DFT results

* HfSi (space group #65), at the lattice parameters of TiSi: GGA-PBE DOS within ~0.2 eV of E$_{F}$ 0.321 states/eV per atom, average Fermi velocity 6.800 10⁵ m/s, G$_{VRH}$ 92.65 GPa, polycrystalline Young's modulus (Hill) 246.8 GPa, Hill-averaged Poisson ratio 0.332, longitudinal wave speed c$_{L}$ in a polycrystal 5.598 km/s
* AuCu3-type ScPd$_{3}$: r2SCAN+rVV10 DOS within ~0.2 eV of E$_{F}$ 0.591 states/eV per atom, average Fermi velocity 3.974 10⁵ m/s
* VCr$_{3}$Si$_{4}$ (space group #146), +1.6% equibiaxial strain in (0001): GGA-PBEsol DOS within ~0.2 eV of E$_{F}$ 0.929 states/eV per atom, E(ε) − E(0) 7.624 meV/atom, avg. in-plane stress (+ = tension) 6.070 GPa
* fluorite-type PtGa2 (space group Fm-3m): GGA-PBEsol DOS within ~0.2 eV of E$_{F}$ 0.378 states/eV per atom, average Fermi velocity 10.69 10⁵ m/s, G$_{VRH}$ 23.66 GPa, polycrystalline Young's modulus (Hill) 67.00 GPa, C$_{11}$ 155.5 GPa, C$_{12}$ 121.7 GPa